{"formula": "aluminum fluoride AlF₃", "sg": "No. 221", "xc": "BLYP", "remark": "doubtful", "hole effective mass (harmonic mean over directions) [m0]": 2.362}
{"formula": "indium gallium aluminum antimonide InGaAl₂Sb₄", "sg": "No. 1", "case": "P1 site ordering, fraction of unlike pairs = 58%", "xc": "revTPSS", "hole effective mass (harmonic mean over directions) [m0]": 0.087}
{"formula": "Pb7 S6 Se1", "sg": "No. 12", "xc": "r2SCAN", "remark": "doubtful", "hole effective mass (harmonic mean over directions) [m0]": 0.148}
{"formula": "Na2Pb2Cl3I3", "sg": "P-4m2", "case": "at 0.5 GPa", "xc": "PBEsol+D3(BJ)", "hole effective mass (harmonic mean over directions) [m0]": 0.600}
{"formula": "Ge2 Hf1 O8 Si1", "sg": "No. 47", "xc": "r2SCAN", "hole effective mass (harmonic mean over directions) [m0]": 1.769}
{"formula": "Br2 O1 Sr2", "sg": "No. 65", "case": "in the Sr₂OCl₂ lattice", "xc": "PBE", "hole effective mass (harmonic mean over directions) [m0]": 1.348}
{"formula": "silver gallium aluminum oxide Ag₂GaAlO₄", "sg": "No. 12", "xc": "PBE+D3(BJ)", "hole effective mass (harmonic mean over directions) [m0]": 1.153}
{"formula": "Ge1 Se2 Sn1", "case": "sheet, strained +2% along both in-plane axes", "xc": "PBE", "hole effective mass (harmonic mean over directions) [m0]": 0.195}